First-principles data

Ba2SrIrO6 in C2/m | r²SCAN | magnetic moment: 0.30 μB/atom
RbLiGeF6 in P312 | r²SCAN (remark: doubtful) | hole mass (harmonic mean over directions): 8.226 m_e
CoRhTe2Br2 in Pm | PBEsol (remark: doubtful) | hole mass (harmonic mean over directions): 2.407 m_e
SrAl2Se2Te2 in Cccm, neutral strontium vacancy, supercell size: 28 atoms | HSE06 (remark: doubtful: the moment doesn't fit the electron count, so bands are partly filled on this k-mesh) | calculated widest gap near the Fermi level: 2.426 eV | calculated gap between filled and empty levels: 0.000 eV | net spin moment of the cell: 1 μB | largest spin moment on one atom: 0.208 μB
Ga4BNP4 in Cm, (0 1 0) surface plane, 3.6 Å slab | r2SCAN+D3(BJ)-ATM | surface energy: 0.63 J/m2
FeCo4Pd5PtCu in Pm | r2SCAN+rVV10 | magnetic moment: 1.13 μB/atom
BaMgO2 in Pnma, (010) surface, 6.9 Å film | HISS (remark: doubtful: the cells may differ in a second way, such as a distortion that only some of them made, so their differences needn't come from the stated change) | electron affinity: 2.15 eV
Mo2Re2S5Te3 in Pm, neutral Re vacancy (4-fold site), 48-atom cell, from the pure elements | rVV10 | formation energy: 0.90 eV
TiTa2C2 in C2/c, (1 1 0) surface plane, 17.7 Å slab | r²SCAN | density of states within about 0.2 eV of the Fermi level: 0.462 states/eV per atom
Fe4B3 in C2/c, (0 0 1) surface plane, 3.7 Å slab | PBEsol | mean distance to the nearest neighbour: 1.905 Å | distance between the film's outermost nuclei: 2.753 Å | shortest distance between two atoms: 1.767 Å
RuCo2Cu4Au2 in Immm | r²SCAN | density: 12.06 g/cm³ | mean distance to the nearest neighbour: 2.569 Å | lattice constant a: 3.729 Å | lattice constant b: 7.884 Å | lattice constant c: 8.119 Å | mean distance from Au to its 12 nearest neighbours: 2.682 Å
durangite (NaAlAsO4F), (0 1 0) surface plane, 8.5 Å slab | optPBE-vdW (remark: doubtful: it includes the strain energy of another functional's geometry) | surface energy: 2.25 J/m2